DFT results

We ran r2SCAN+rVV10 on C6H14Ge3N2O6 (P21212) and found that its N 2p orbital occupancy per atom is 4.0, its nitrogen 2p band centre (filled states only, valence band top at zero) is -5.41 eV, its H 1s orbital occupancy per atom is 0.6, its hydrogen 1s band centre (filled states only, valence band top at zero) is -5.53 eV, its Ge 4s orbital occupancy per atom is 0.6 and its germanium 4s band centre (filled states only, valence band top at zero) is -7.31 eV.
We ran r2SCAN on AgAsSe (P2$_1$) and found that its Ag 4d orbital occupancy per atom is 9.8, its normalized first moment of the occupied Ag 4d projected density of states about E$_F$ is -4.09 eV, its As 4s orbital occupancy per atom is 1.8, its normalized first moment of the occupied As 4s projected density of states about E$_F$ is -10.63 eV, its As 4p orbital occupancy per atom is 3.1 and its Se 4p orbital occupancy per atom is 4.6.
When LaNi$_3$Cu$_2$ (Cmmm) is calculated with r2SCAN, the Cu 3d orbital occupancy per atom is 9.7 and the normalized first moment of the occupied Cu 3d projected density of states about E$_F$ is -3.10 eV.
We ran r2SCAN on Ba$_3$Rh$_4$Cu$_2$ (C2/m) and found that its Ba 5p orbital occupancy per atom is 6.0, its normalized first moment of the occupied Ba 5p projected density of states about E$_F$ is -13.61 eV, its Rh 4d orbital occupancy per atom is 8.6, its normalized first moment of the occupied Rh 4d projected density of states about E$_F$ is -2.13 eV, its Cu 3d orbital occupancy per atom is 9.8 and its normalized first moment of the occupied Cu 3d projected density of states about E$_F$ is -2.55 eV.
When ScPt3Al2 (P63/mmc) is calculated with r2SCAN, the Sc 3d orbital occupancy per atom is 1.7, the normalized first moment of the occupied Sc 3d projected density of states about E$_F$ is -2.80 eV, the Pt 5d orbital occupancy per atom is 9.0, the normalized first moment of the occupied Pt 5d projected density of states about E$_F$ is -4.13 eV, the Al 3p orbital occupancy per atom is 2.3 and the normalized first moment of the occupied Al 3p projected density of states about E$_F$ is -4.29 eV.
When Rb$_2$TlAg$_2$Br$_7$ (I4/mmm) is calculated with r2SCAN+rVV10, the Rb 4p orbital occupancy per atom is 6.0, the normalized first moment of the occupied Rb 4p projected density of states about E$_F$ is -9.94 eV, the Tl 6s orbital occupancy per atom is 2.0, the normalized first moment of the occupied Tl 6s projected density of states about E$_F$ is -3.97 eV, the Tl 6p orbital occupancy per atom is 0.7 and the Ag 4d orbital occupancy per atom is 9.6.
When CsAc(CO$_3$)$_2$ (C2/c) is calculated with r2SCAN, the C 2p orbital occupancy per atom is 1.4, the carbon 2p band centre (filled states only, valence band top at zero) is -5.70 eV, the O 2p orbital occupancy per atom is 4.7 and the oxygen 2p band centre (filled states only, valence band top at zero) is -2.82 eV.
When La3Ru2Zn9 (Immm) is calculated with r2SCAN, the Zn 3d orbital occupancy per atom is 10 and the normalized first moment of the occupied Zn 3d projected density of states about E$_F$ is -7.41 eV.
We ran r2SCAN on La$_2$Pd$_2$Ge (C2/c) and found that its Ge 4s orbital occupancy per atom is 1.4, its normalized first moment of the occupied Ge 4s projected density of states about E$_F$ is -8.55 eV, its Ge 4p orbital occupancy per atom is 3.0 and its normalized first moment of the occupied Ge 4p projected density of states about E$_F$ is -2.38 eV.
When KAuAt4O12 (C2) is calculated with r2SCAN, the K 3p orbital occupancy per atom is 6.0, the potassium 3p band centre (filled states only, valence band top at zero) is -10.79 eV, the Au 5d orbital occupancy per atom is 8.7, the gold 5d band centre (filled states only, valence band top at zero) is -3.44 eV, the At 6p orbital occupancy per atom is 2.0 and the astatine 6p band centre (filled states only, valence band top at zero) is -5.07 eV.
When PtSn$_5$ (I4/mcm) is calculated with r2SCAN, the Pt 5d orbital occupancy per atom is 9.0, the normalized first moment of the occupied Pt 5d projected density of states about E$_F$ is -3.82 eV, the Sn 5s orbital occupancy per atom is 1.6, the normalized first moment of the occupied Sn 5s projected density of states about E$_F$ is -6.82 eV, the Sn 5p orbital occupancy per atom is 2.4 and the normalized first moment of the occupied Sn 5p projected density of states about E$_F$ is -3.48 eV.
We ran r2SCAN+rVV10 on Cs$_2$NaCmAt$_6$ (Fm$\bar{3}$m) and found that its At 6p orbital occupancy per atom is 5.5 and its astatine 6p band centre (filled states only, valence band top at zero) is -1.23 eV.
We ran r2SCAN on LaH(CN$_2$) (P2$_1$/m) and found that its La 5d orbital occupancy per atom is 1.4, its lanthanum 5d band centre (filled states only, valence band top at zero) is -2.66 eV, its La 4f orbital occupancy per atom is 0.2, its lanthanum 4f band centre (filled states only, valence band top at zero) is -1.69 eV, its C 2p orbital occupancy per atom is 1.9 and its carbon 2p band centre (filled states only, valence band top at zero) is -4.87 eV.
When C$_4$H$_6$N$_4$ (C2/c) is calculated with r2SCAN+rVV10, the C 2p orbital occupancy per atom is 2.4, the carbon 2p band centre (filled states only, valence band top at zero) is -5.74 eV, the H 1s orbital occupancy per atom is 0.5, the hydrogen 1s band centre (filled states only, valence band top at zero) is -7.21 eV, the N 2p orbital occupancy per atom is 3.7 and the nitrogen 2p band centre (filled states only, valence band top at zero) is -5.07 eV.
We ran r2SCAN on Ba$_2$GaGe (Amm2) and found that its Ba 5p orbital occupancy per atom is 6.0, its normalized first moment of the occupied Ba 5p projected density of states about E$_F$ is -14.05 eV, its Ga 4s orbital occupancy per atom is 1.5, its normalized first moment of the occupied Ga 4s projected density of states about E$_F$ is -5.73 eV, its Ga 4p orbital occupancy per atom is 2.7 and its normalized first moment of the occupied Ga 4p projected density of states about E$_F$ is -1.79 eV.
When Th$_6$RuSn$_2$ (P$\bar{6}$2m) is calculated with r2SCAN, the Th 6d orbital occupancy per atom is 2.9, the normalized first moment of the occupied Th 6d projected density of states about E$_F$ is -1.70 eV, the Th 5f orbital occupancy per atom is 0.4, the normalized first moment of the occupied Th 5f projected density of states about E$_F$ is -1.21 eV, the Ru 4d orbital occupancy per atom is 7.2 and the normalized first moment of the occupied Ru 4d projected density of states about E$_F$ is -2.44 eV.